Calculated properties

[HSE06] Hf2N2Se in P63/mmc, -0.8% biaxial strain in the (0001) plane: calculated smallest direct gap = 2.898 eV
[r2SCAN+D3(BJ)] Se in R-3m, at 4 GPa: relative volume change = -10.59 %